When the (100) tetragonal AlB₂As₃ surface (I4̄m2, tetragonal) (7.1 Å film) is calculated with DFT (r2SCAN), the E_surf is 1.00 J m⁻².
We ran DFT (PBEsol) on Ga replacing Cd in orthorhombic CsMg₂Cd₂As₃ (Pmmm, orthorhombic) (1 in 8) (remark: doubtful) and found that its ΔE_sub is 0.31 eV.
We ran DFT (r2SCAN) on the (112̄0) rhombohedral Sc₂BiSe surface (R3m, rhombohedral) (3.9 Å film) and found that its E_surf is 0.68 J m⁻².
We ran SCAN0 on Mn substituting for Si in chalcopyrite ZnSiAs2 (I-42d) (1 in 10) and found that its computed largest energy gap near the Fermi level is 1.325 eV, its computed electronic gap between occupied and empty levels is 0.000 eV, its total spin magnetic moment of the cell is 3 μ_B and its maximum local spin moment is 4.173 μ_B. Experiment gives undoped ZnSiAs2 (chalcopyrite, I-42d) a band gap of 1.7 eV (298 K).
When the (101̄0) trigonal LaAg₃Sb₂ surface (P3̄m1, trigonal) (16.0 Å film) is calculated with HISS (remark: doubtful: it includes the strain energy of another functional's geometry), the E_surf is 0.79 J m⁻².
When tetragonal HgPbTe₂ (P4/mmm, tetragonal) is calculated with DFT (r2SCAN), the ρ is 8.661 g/cm^3, the avg. NN distance r_NN is 3.164 angstrom, the avg. distance from Pb to its 6 NNs is 3.167 angstrom and the avg. distance from Hg to its 6 NNs is 3.167 angstrom.
When the (112̄0) trigonal LiTl₂GaF₆ surface (P3̄m1, trigonal) (5.9 Å film) is calculated with DFT (LDA), the computed band-gap energy is 4.82 eV.
When the (101̄0) hexagonal FrSnAs surface (P6₃mc, hexagonal) (3.7 Å film) is calculated with BEEF-vdW, the electron affinity (EA) is 3.24 eV.
We ran hybrid DFT (HSE06) on As substituting for S (next to 2 Hg and 2 Zn) in Cd2Hg2ZnS5 (I-4m2) (10% As) and found that its computed largest energy gap near the Fermi level is 0.974 eV and its computed electronic gap between occupied and empty levels is 0.000 eV.
We ran DFT (PBEsol) on a neutral F interstitial in KAgRuF6 (P312) (27-atom cell) and found that its total spin magnetic moment of the cell is 7 μ_B and its maximum local spin moment is 1.399 μ_B.
When tetragonal CaScTiPt₂ (I4̄m2, tetragonal) is calculated with DFT (r2SCAN), the lattice constant a is 4.406 angstrom, the unit-cell parameter c is 10.92 angstrom, the ρ is 8.194 g/cm^3, the avg. NN distance r_NN is 2.772 angstrom and the shortest interatomic distance d_min is 2.620 angstrom.
We ran DFT (r2SCAN) on Ag substituting for Zn (site 2 of 2) in CaAu6Zn6 (C2/m) (1 in 12) and found that its ΔE_sub is 0.46 eV.
When the (110) cubic Ti₂RuRh surface (Fm3̄m, cubic) (10.8 Å film) is calculated with DFT (PBEsol), the E_surf is 2.20 J m⁻².
We ran DFT (PBEsol) on Nb2IrRh (P4/mmm) and found that its ΔH_f is -0.49 eV per atom.
When the (11-20) surface of La2PdAgGe2 (P-6m2) (6.6 Å film) is calculated with HISS, the electronic DOS in a window of about ±0.2 eV centered on the Fermi energy is 0.598 states/eV per atom.
When the (110) tetragonal TiTa₂ surface (I4/mmm, tetragonal) (7.0 Å film) is calculated with DFT (r2SCAN), the E_vac − E_F is 4.83 eV.
We ran DFT (r2SCAN) on the (112̄0) rhombohedral Zr₂WVC₄ surface (R3m, rhombohedral) (4.7 Å film) and found that its E_vac − E_F is 3.79 eV.
When the (112̄0) hexagonal RbY₂TlS₄ surface (P6̄m2, hexagonal) (10.0 Å film) is calculated with hybrid DFT (HSE06), the avg. NN distance r_NN is 2.772 angstrom, the height difference between the highest and lowest nuclei in the film is 9.654 angstrom and the shortest interatomic distance d_min is 2.566 angstrom.
When Cl substituting for S (site 1 of 4) in CsCrP2S7 (C2) (1 in 28) is calculated with DFT (r2SCAN), the total spin magnetic moment of the cell is 11 μ_B and the maximum local spin moment is 2.858 μ_B.
We ran DFT (r2SCAN) on Sn substituting for In in SrMg5In2 (Immm) (1 in 6) and found that its electronic DOS in a window of about ±0.4 eV centered on the Fermi energy is 0.344 states/eV per atom.
When Co replacing Sn in NaCl-type stannous selenide (6.25% Co) is calculated with AK13 (remark: doubtful: the moment doesn't fit the electron count, so bands are partly filled on this k-mesh), the total spin magnetic moment of the cell is 2.477 μ_B and the maximum local spin moment is 2.056 μ_B.
When Cu substituting for Ag (site 1 of 3) in SrAg6As2 (P4/mmm) (1 in 24) is calculated with DFT (r2SCAN), the lattice constant a is 4.283 angstrom, the unit-cell parameter c is 9.773 angstrom, the ⟨d⟩ from the doped site to its 12 NNs is 2.870 angstrom and the change in cell volume per atom is -0.696 %.
We ran DFT (r2SCAN) on the (010) orthorhombic ordered Cs₀.₅K₀.₅PtO₂ surface (Amm2, orthorhombic) (12.7 Å film) and found that its computed band-gap energy is 0.00 eV.
When neutral antisite Rh on the Ru sublattice in trigonal RuRhCo (P3m1, trigonal) (27-atom cell, from the pure elements) is calculated with DFT (PBEsol), the E_f is -0.21 eV.
When a neutral Pd monovacancy (next to 8 Au and 4 Pd) in monoclinic Pd₃Au₄Cu (C2/m, monoclinic) (32-atom cell) is calculated with DFT (PBEsol) (remark: doubtful: the average over energy may be far from the value at the Fermi level itself, and can even change the other way), the electronic DOS in a window of about ±0.4 eV centered on the Fermi energy is 0.508 states/eV per atom.
When Cu2SiS3 (Imm2) is calculated with DFT (PBEsol) (remark: without LO-TO splitting), the highest-frequency Γ mode without LO–TO splitting is 546 cm⁻¹.
We ran r2SCAN+rVV10 on rhombohedral Ba₂SrCr₂O₈ (R3m, rhombohedral) and found that its electronic DOS in a window of about ±0.4 eV centered on the Fermi energy is 0.388 states/eV per atom, its spin polarisation in the vicinity of the Fermi level is 100 % and its maximum local spin moment is 0.911 μ_B.
We ran DFT (PBEsol) on the (001) monoclinic TiNb₄ surface (C2/m, monoclinic) (8.3 Å film) and found that its electronic DOS in a window of about ±0.2 eV centered on the Fermi energy is 1.517 states/eV per atom.
We ran DFT (PBEsol) on the (112̄0) trigonal LaMnSbO₆ surface (P312, trigonal) (10.2 Å film) and found that its maximum local spin moment is 2.497 μ_B.
We ran DFT (PBEsol) on the (101) tetragonal AuAgIn₄ surface (P4/mmm, tetragonal) (7.6 Å film) and found that its E_surf is 0.66 J m⁻².
When a neutral Cu monovacancy in cubic spinel CuRh₂O₄ (28-atom cell) is calculated with HISS, the total spin magnetic moment of the cell is 5 μ_B and the maximum local spin moment is 0.832 μ_B.
When Lu substituting for Mo in α-MoB2 (P6/mmm) (25% Lu) is calculated with DFT (r2SCAN), the electronic DOS in a window of about ±0.4 eV centered on the Fermi energy is 0.380 states/eV per atom.